Calculated properties

Formula	Symmetry	Functional	Result
rhombohedral La₂Co₃Sn	R3̄m	r²SCAN	Sn 5s orbital occupancy per atom 1.3; occupied Sn 5s band center relative to the Fermi level -7.82 eV; Sn 5p orbital occupancy per atom 3.0; occupied Sn 5p band center relative to the Fermi level -2.75 eV
tetragonal ordered In₀.₂₅Ga₀.₅Al₀.₂₅	P4/mmm	r²SCAN	Ga 4p orbital occupancy per atom 1.9; occupied Ga 4p band center relative to the Fermi level -4.05 eV; Al 3p orbital occupancy per atom 1.9; occupied Al 3p band center relative to the Fermi level -4.88 eV
monoclinic C₃₆H₄₂Cr	C2	r²SCAN+rVV10	Cr 3d orbital occupancy per atom 4.8; VBM-referenced center of mass of the occupied Cr 3d partial DOS -1.35 eV; C 2p orbital occupancy per atom 3.1; VBM-referenced center of mass of the occupied C 2p partial DOS -5.97 eV; H 1s orbital occupancy per atom 0.7; VBM-referenced center of mass of the occupied H 1s partial DOS -6.39 eV
trigonal Nb₃TeCl₇	P3̄m1	r²SCAN+rVV10	Cl 3p orbital occupancy per atom 5.3; VBM-referenced center of mass of the occupied Cl 3p partial DOS -4.36 eV
rhombohedral Co₃Sn₄	R3̄m	r²SCAN	Co 3d orbital occupancy per atom 7.9; occupied Co 3d band center relative to the Fermi level -1.84 eV; Sn 5s orbital occupancy per atom 1.5; occupied Sn 5s band center relative to the Fermi level -7.39 eV; Sn 5p orbital occupancy per atom 2.7; occupied Sn 5p band center relative to the Fermi level -3.40 eV
trigonal NbVCTe₂	P3m1	r²SCAN+rVV10	Nb 4d orbital occupancy per atom 4.2; V 3d orbital occupancy per atom 3.9; occupied V 3d band center relative to the Fermi level -2.49 eV; C 2p orbital occupancy per atom 3.3; occupied C 2p band center relative to the Fermi level -4.20 eV; Te 5s orbital occupancy per atom 1.8
La2Pd4AuSi3	P-4m2	r²SCAN	La 5d orbital occupancy per atom 2.1; occupied La 5d band center relative to the Fermi level -2.71 eV; La 4f orbital occupancy per atom 0.2; occupied La 4f band center relative to the Fermi level -2.16 eV; Pd 4d orbital occupancy per atom 9.2; occupied Pd 4d band center relative to the Fermi level -3.69 eV
hexagonal LaMg₃Pd₂	P6/mmm	r²SCAN	La 5d orbital occupancy per atom 2.4; occupied La 5d band center relative to the Fermi level -1.64 eV; La 4f orbital occupancy per atom 0.1; occupied La 4f band center relative to the Fermi level -1.86 eV; Pd 4d orbital occupancy per atom 9.6; occupied Pd 4d band center relative to the Fermi level -3.08 eV
cubic CuMn₄AlSe₈	F4̄3m	r²SCAN	Cu 3d orbital occupancy per atom 9.6; occupied Cu 3d band center relative to the Fermi level -2.53 eV; Mn 3d orbital occupancy per atom 5.3; occupied Mn 3d band center relative to the Fermi level -3.54 eV; Al 3p orbital occupancy per atom 1.6; Se 4p orbital occupancy per atom 4.8
tetragonal ordered Zr₀.₅Ti₀.₅In	P4/mmm	r²SCAN	In 5p orbital occupancy per atom 2.3; occupied In 5p band center relative to the Fermi level -3.08 eV
Ta3Co	Pm-3n	r²SCAN	Ta 5d orbital occupancy per atom 4.1; occupied Ta 5d band center relative to the Fermi level -2.38 eV; Co 3d orbital occupancy per atom 7.7; occupied Co 3d band center relative to the Fermi level -2.10 eV
orthorhombic LaSn	Cmmm	r²SCAN	Sn 5p orbital occupancy per atom 2.7; occupied Sn 5p band center relative to the Fermi level -2.20 eV